- amorphous indium gallium oxide with an atomic In:Ga ratio of 2:1, In atom (bonded to 5 O; 3.90 Å from the defect) at interstitial H (charge +1; as a hydroxyl; nearest metals Ga at 2.5 Å, In at 2.7 Å, In at 2.8 Å, Ga at 3.1 Å and In at 3.1 Å): HSE06 on r²SCAN geometries (remark: such values missed their lab check, which had only other elements; a learned potential made the glass; includes a lasting rearrangement of the glass) QCC C_Q for In-115 186 MHz